First-principles data

1. F-terminated α-Al2O3(0001) (15.3 F/nm²), top Al atom (originally bonded to 3 O and 3 F) carrying 1 acnac (the surface has 1 F fewer; acnac = 4-iminopent-2-en-2-olate), surface unit cell of 1.37 nm²: r²SCAN+rVV10 Bader charge of the Al atom 2.60 e, total Bader charge of the ligands -0.77 e, outward displacement of the Al atom 1.81 Å, length of the Al atom's shortest bond to the surface 1.69 Å, number of the Al atom's remaining bonds to the surface 2